In2GaAlO6 (space group Cm) ((100) in-plane biaxial strain of -3.6%, no out-of-plane cell relaxation) was studied in r2SCAN, where its half-trace of the in-plane stress tensor (compression negative) equals -14.71 GPa.

Within PBE, α-silicon nitride (space group P31c) (+3% (0001) biaxial strain) is found to have a half-trace of the in-plane stress tensor (compression negative) of 13.37 GPa.

Within SCAN, RhCu (space group P-6m2) (-1% (0001) biaxial strain) is found to have a half-trace of the in-plane stress tensor (compression negative) of -4.372 GPa.

Within PBEsol, GeSi15 (space group Amm2) ((010) in-plane biaxial strain of -2.4%, no out-of-plane cell relaxation) is found to have a half-trace of the in-plane stress tensor (compression negative) of -6.010 GPa.

Within PBEsol, Pd2Ni2AuIn5 (space group Pm) (-2% biaxial strain in the (001) plane) is found to have a half-trace of the in-plane stress tensor (compression negative) of -3.030 GPa.

strontium hafnate (space group P4/mbm) (-1.5% (110) biaxial strain) was studied in PBEsol, where its half-trace of the in-plane stress tensor (compression negative) equals -6.409 GPa.

B6N5P (space group Cm) ((001) in-plane biaxial strain of +1.6%, no out-of-plane cell relaxation) was studied in rev-vdW-DF2, where its half-trace of the in-plane stress tensor (compression negative) equals 6.234 GPa.

Within PBE, Cu3CoNi2P3 (space group Amm2) ((010) in-plane biaxial strain of -1.5%, no out-of-plane cell relaxation) (remark: doubtful) is found to have a half-trace of the in-plane stress tensor (compression negative) of -5.933 GPa.

Na2Hf3Cl8 (space group R3m) (+4.5% biaxial strain in the (11-20) plane, other dimensions held) was studied in r2SCAN, where its half-trace of the in-plane stress tensor (compression negative) equals 2.974 GPa.

Within PBE, Sr2Ag5Zn5 (space group P6mm) (+0.5% (0001) biaxial strain) is found to have a half-trace of the in-plane stress tensor (compression negative) of 0.526 GPa.

Within PBEsol, SrPb3 (space group Pm-3m) (-3% (001) biaxial strain) is found to have a half-trace of the in-plane stress tensor (compression negative) of -2.246 GPa.

Ba2TaSnO6 (space group P4/mmm) ((001) in-plane biaxial strain of +4.5%, no out-of-plane cell relaxation) was studied in PBEsol, where its half-trace of the in-plane stress tensor (compression negative) equals 11.03 GPa.